Simulation summary

orthorhombic YRaLiO3 (#63) was studied in r2SCAN shifted to the HSE06 gap, where its long-wavelength index of refraction equals 1.91, its ε_inf equals 3.64, its real part of the complex refractive index at 589 nm equals 1.94, its Δn (long-wavelength limit) equals 0.046, its birefringence value (Δn) at λ = 589 nm equals 0.050 and its Abbe number (νd) equals 41.
Within r2SCAN+U shifted to the HSE06 gap, trigonal V2CoBaNa2O8 (#147) is found to have an absorption threshold for vertical transitions at α = 1 μm⁻¹ of 4.01 eV, a calculated absorption threshold measured from the band-gap energy of 0.34 eV, an absorption threshold for vertical transitions at α = 10 μm⁻¹ of 4.35 eV, an α at 589 nm (direct transitions only) of 0.00 per μm and an ideal solar conversion efficiency of a 0.5 micron thick PV cell without phonon-assisted absorption of 0.0 %.
Within DFT (r2SCAN), Ac2AgOsO8 (P-1) is found to have a calculated Eg (with SOC) of 0.00 eV.
Within DFT (r2SCAN), monoclinic ScMnLi2S4 (#10) is found to have a saturation magnetization of 0.34 T and a DOS spin polarization at EF of 100 %.
monoclinic SnZrNiS3 (#11) was studied in r2SCAN+rVV10, where its hole effective mass along the b axis equals 0.47 m_0 and its mh* along [101] equals 3.2 m_0.
Within DFT (r2SCAN), tetragonal Al4AgSr2Ge3 (#115) is found to have a ρλ product along the least favorable axis of 116 ×10⁻¹⁶ Ω m².
Within r2SCAN+rVV10, orthorhombic Cd3(CO3)(SeO3)(OH)2 (#62) is found to have a minimum hydrogen–oxygen bond distance d_min of 0.97 Å, a minimum carbon–oxygen bond distance d_min of 1.29 Å, a minimum selenium–oxygen bond distance d_min of 1.69 Å and a minimum cadmium–oxygen bond distance d_min of 2.20 Å.
rhombohedral AuPt2Ni (#166) was studied in DFT (r2SCAN), where its local magnetic moment on Ni equals 1.16 Bohr magnetons and its local magnetic moment on Pt equals 0.23 Bohr magnetons.
cubic SnRb4S4 (#218) was studied in r2SCAN+rVV10, where its formation energy relative to the convex hull equals 0.0 meV atom⁻¹, its E_coh per atom equals 3.37 eV/atom, its ρ equals 3.23 g/cc and its heat of formation with spin-orbit effects included equals -1.249 eV/atom.
CdPdCl4 (P21/c) was studied in hybrid DFT (HSE06), where its calculated energy gap equals 2.44 eV.
rhombohedral Ti4GeP6O24 (#146) was studied in r2SCAN+U, where its mean atoms-in-molecules (AIM) charge on Ti equals 2.51 e, its mean atoms-in-molecules (AIM) charge on Ge equals 1.46 e, its mean atoms-in-molecules (AIM) charge on P equals 3.91 e and its mean atoms-in-molecules (AIM) charge on O equals -1.46 e.
orthorhombic Ga6MgCa5 (#71) was studied in DFT (r2SCAN), where its R at λ = 450 nm equals 60 %, its R at λ = 550 nm equals 63 %, its R at λ = 633 nm equals 70 % and its R at λ = 650 nm equals 71 %.
Within DFT (r2SCAN), orthorhombic ZnPd6Fe2 (#69) is found to have a bare plasma frequency ωpl of 3.60 eV, an rms band velocity at the Fermi level of 4.53 ×10⁵ m/s, a product of electrical resistivity ρ and carrier mean free path λ of 19.5 ×10⁻¹⁶ Ω m², a ħω_p,min of 3.01 eV, a largest principal plasma frequency of 4.36 eV and a ρ × λ (best axis) of 14.3 ×10⁻¹⁶ Ω m².
Ag2CrO2(PO4) (C2/m) was studied in r2SCAN+U, where its electron effective mass along b equals 3.0 m_0 and its conduction-band effective mass at 6° from [101] equals 36 m_0.
orthorhombic ordered Sr0.5Ca3.5Co3FeO12 (#38) was studied in r2SCAN+U, where its PDOS(EF) of strontium 4d orbitals per eV per atom of Sr equals 0.004, its PDOS(EF) of calcium 3d orbitals per eV per atom of Ca equals 0.005, its PDOS(EF) of cobalt 3d orbitals per eV per atom of Co equals 0.13, its PDOS(EF) of iron 3d orbitals per eV per atom of Fe equals 0.077 and its PDOS(EF) of oxygen 2p orbitals per eV per atom of O equals 0.11.
YNi5 (P6/mmm) was studied in DFT (r2SCAN), where its ε2 at 0.5 eV excluding the intraband (Drude) term equals 78, its ε2 at 0.75 eV excluding the intraband (Drude) term equals 57, its ε2 at 1 eV excluding the intraband (Drude) term equals 44, its ε2 at 1.25 eV excluding the intraband (Drude) term equals 33, its ε2 at 1.5 eV excluding the intraband (Drude) term equals 28 and its ε2 at 2 eV excluding the intraband (Drude) term equals 22.
rhombohedral Ir3Co (#166) was studied in DFT (r2SCAN), where its unscreened Drude ħω_p equals 7.89 eV, its minimum Drude plasma frequency over polarization directions equals 6.33 eV, its LSPR quality factor −ε′/ε″ (λ = 633 nm) equals 0.79, its solar absorptance αs (opaque) equals 22 %, its T_vis of a 10 nm film equals 12 % and its width of the hyperbolic region equals 0.00 eV.
La2PdTe (Cmcm) was studied in r2SCAN+rVV10, where its ε2 at 0.5 eV excluding the intraband (Drude) term equals 66, its ε2 at 0.75 eV excluding the intraband (Drude) term equals 39, its ε2 at 1 eV excluding the intraband (Drude) term equals 18, its ε2 at 1.25 eV excluding the intraband (Drude) term equals 13, its ε2 at 1.5 eV excluding the intraband (Drude) term equals 8.3 and its ε2 at 2 eV excluding the intraband (Drude) term equals 8.5.
monoclinic WRb2Cl2F4 (#12) was studied in r2SCAN+U shifted to the HSE06 gap, where its long-wavelength index of refraction equals 1.64, its ε_inf equals 2.68, its real part of the complex refractive index at 589 nm equals 1.66, its Δn (long-wavelength limit) equals 0.120, its birefringence value (Δn) at λ = 589 nm equals 0.133 and its absorption threshold for vertical transitions at α = 1 μm⁻¹ equals 3.95 eV.
Within DFT (r2SCAN), rhombohedral SnCr3Na3Se8 (#166) is found to have a saturation magnetization of 0.31 T.
orthorhombic SnAuBa (#44) was studied in DFT (r2SCAN), where its unscreened Drude ħω_p equals 2.20 eV, its minimum Drude plasma frequency over polarization directions equals 1.83 eV, its lowest volume plasmon energy Ep equals 10.55 eV, its solar absorptance αs (opaque) equals 51 %, its T_vis of a 10 nm film equals 22 % and its width of the hyperbolic region equals 0.00 eV.
rhombohedral La4C2Se (#166) was studied in r2SCAN+rVV10, where its real part of the dielectric constant at a wavelength of 633 nm equals 7.7 and its ε″(633 nm) equals 13.
Within r2SCAN+rVV10, orthorhombic NbAuK2Se4 (#70) is found to have a calculated energy gap of 1.79 eV.
cubic FeNaCs2F6 (#225) was studied in GW (G0W0@r2SCAN), where its calculated smallest direct gap equals 6.47 eV, its calculated Eg (with SOC) equals 6.46 eV, its QP weight at the VBM equals 0.79 and its quasiparticle renormalization factor Z at the CBM equals 0.71.